Within DFT-r2SCAN, Sr2MgCd3Sb2Bi2 (Cm) is found to have an avg. distance from Mg to its 4 NNs of 2.920 angstrom and an avg. distance from Cd to its 4 NNs of 2.951 angstrom.

Mg2Zn3SSe4 (P1, #1) was studied in DFT-PBEsol, where its avg. distance from Mg to its 4 NNs equals 2.544 angstrom.

Within DFT-PBEsol, MgZnHg4Se6 (Cm) is found to have an avg. distance from Mg to its 4 NNs of 2.573 angstrom and an avg. distance from Zn to its 4 NNs of 2.459 angstrom.

Mg3Zn4CdS2Se2Te4 (P1) was studied in DFT-HSE06, where its avg. distance from Mg to its 4 NNs equals 2.638 angstrom.

Within DFT-PBEsol, Mg3CdHg4Se8 (C2, #5) is found to have an avg. distance from Mg to its 4 NNs of 2.623 angstrom and an avg. distance from Cd to its 4 NNs of 2.665 angstrom.

Mg4ZnSSe4 (P1, #1) was studied in DFT-PBEsol, where its avg. distance from Mg to its 4 NNs equals 2.545 angstrom.